Computed values

- amorphous InGaZnO4 with a low mass density of 5.24 g cm⁻³, O atom (neighbours Ga at 1.93 Å (which has 5 O), In at 2.15 Å (4 O), In at 2.19 Å (6 O), In at 2.21 Å (5 O); 3.16 Å from the defect) at an O vacancy (charge +1; the missing O was bonded to 1 In, 1 Ga and 1 Zn; nearest metals In at 2.3 Å, Zn at 2.6 Å, Zn at 2.8 Å, Ga at 2.9 Å and In at 3.1 Å): r²SCAN (remark: a learned potential made the glass; it may ionize in a larger cell; this form is never the stable one in HSE06) s-orbital spin population in the atom's PAW sphere 0.010 electrons, atomic p spin population (PAW sphere) 0.041 electrons